reaction Si2H6* → 2 SiH3* on Ni-terminated δ-Ni2Si(100) (axes b < a < c) precovered with 2.9 CH2CHCH2 per nm², 1.05 nm² of surface per periodic cell | rev-vdW-DF2 (remark: this method missed its lab check on clean surfaces' barriers; the layer rearranges into a higher form than its reference, and a lower one may exist; only an estimate, as no saddle converged) | reverse activation barrier from the separately adsorbed products 1.27 eV | energy of the transition state relative to the gas-phase reactant -1.04 eV
Ca single atom on defective free-standing 1H-MoSe₂ monolayer with a seven-atom vacancy (1 Mo + its 6 Se neighbours) | rev-vdW-DF2 on r2SCAN+rVV10 geometries (remark: not checked against measurements; the empty opening is metastable; assumes that the spin changes freely; leaving the opening costs more) | barrier to pass through the sheet from where it lands 0.21 eV
hafnium(IV) carbide (Fm-3m, no. 225), migration of the silicon interstitial | r²SCAN (remark: not checked against measurements) | migration barrier (in all three dimensions) 2.49 eV | solution energy at the highest saddle (against bulk Si) 8.11 eV
Ge(100)(2×1)-Br, one Br atop each dimer atom, etch step (*Ge)2(*GeBr)GeBr + Br(g) → Ge-Br-Ge, with the radical bridging the two atoms whose bond has parted (Br• breaking the Ge-Ge dimer bond), simulation cell with a 1.28 nm² cross-section parallel to the surface | rev-vdW-DF2//r2SCAN+rVV10 (remark: not checked against measurements; its electronic state is in doubt; without the halogen atom's spin-orbit coupling) | adsorption energy before reaction (negative if bound) -0.49 eV